Calculated properties

According to r2SCAN+rVV10//rev-vdW-DF2, Al(N(CH₃)₂)3I* ⟶ Al(N(CH₃)₂)3* + I* over Al/Cu-terminated η2-CuAl(001) (cell axes b < c < a) (remark: this method puts whole depositions too far uphill) has a reaction energy with each species adsorbed separately of 0.10 eV.